DFT results

formula & symmetry & system & functional & remark & result \\
\hline
PtMn₃S₈ & #166 & at a temperature of 300 K & r2SCAN+rVV10 & - & median MFP of heat-carrying phonons 140 nm; median heat-carrier speed 2.8 km s⁻¹; median phonon lifetime (heat-carrying modes) 38 ps \\
LiPN2 & I-42d & - & DFT-r2SCAN & - & centroid of the Li-projected phonon DOS 400 cm⁻¹; centroid of the P-projected phonon DOS 586 cm⁻¹; centroid of the N-projected phonon DOS 661 cm⁻¹ \\
Sr₂CuP₂O₈ & #12 & at a temperature of 300 K & DFT-r2SCAN & - & median MFP of heat-carrying phonons 15 nm; median heat-carrier speed 2.8 km s⁻¹; median phonon lifetime (heat-carrying modes) 4.9 ps \\
K2Zn4Mn2Si4O15 & Imm2 & at 300 K & r2SCAN+U & - & lattice thermal conductivity κL in the a direction 1.2 W/(m·K); κL along b 1.0 W/(m·K); lattice thermal conductivity along the c axis 1.6 W/(m·K) \\
MgIn2N2 & R-3m & - & DFT-r2SCAN & - & highest longitudinal-optic (LO) polar mode frequency 547 cm⁻¹ \\
CdAg₄Si₂S₇ & #9 & - & DFT-r2SCAN & - & largest linear electro-optic coefficient 2.84 pm/V; maximum electro-optic figure of merit n³r 42.5 pm/V; max. EO figure of merit n³r/εr (εr parallel to the field) 4.50 pm/V \\
AlZnON & #29 & - & DFT-r2SCAN & - & largest linear electro-optic coefficient 1.87 pm/V; maximum electro-optic figure of merit n³r 15.9 pm/V; max. EO figure of merit n³r/εr (εr parallel to the field) 1.58 pm/V \\
Ta₂La₂O₇F₂ & #12 & electron carriers & HSE06 + spin-orbit coupling & - & Seebeck coefficient α for a doping density of 1e+18/cm³ at 300 K -660 μV K⁻¹; Seebeck coefficient α for a doping density of 1e+19/cm³ at 300 K -463 μV K⁻¹; Seebeck coefficient α for a doping density of 1e+20/cm³ at 300 K -274 μV K⁻¹; Seebeck coefficient α for a doping density of 1e+21/cm³ at 300 K -107 μV K⁻¹ \\
Pt₂Y₂O₇ & #227 & p-type conduction & r2SCAN + spin-orbit coupling & The holes are so heavy that they may hop rather than move in bands, which the calculation assumes & Seebeck coefficient α for a doping density of 1e+18/cm³ at 900 K 856 μV K⁻¹; Seebeck coefficient α for a doping density of 1e+19/cm³ at 900 K 660 μV K⁻¹; Seebeck coefficient α for a doping density of 1e+20/cm³ at 900 K 462 μV K⁻¹; Seebeck coefficient α for a doping density of 1e+21/cm³ at 900 K 262 μV K⁻¹ \\
SnP₃O₉ & #149 & - & DFT-HSE06 & - & ε∞ 2.35; refractive index 1.53; Δn 0.053; below-gap reflectance 0.044; electronic polarisability 15.8 Å³ per formula unit \\
MgBa₃Sb₂O₉ & #164 & at a temperature of 600 K & DFT-r2SCAN & - & median MFP of heat-carrying phonons 20 nm; median heat-carrier speed 3.3 km s⁻¹; median phonon lifetime (heat-carrying modes) 5.7 ps \\
Cr₃WP₆O₂₄ & #1 & - & r2SCAN+U and HSE06 & signs depend on the cell's orientation & piezo constant e21 0.22 C/m2; piezo constant e22 0.26 C/m2; piezo constant e23 0.05 C/m2; piezo constant e24 -0.03 C/m2; piezo constant e25 0.09 C/m2; piezo constant e26 0.07 C/m2 \\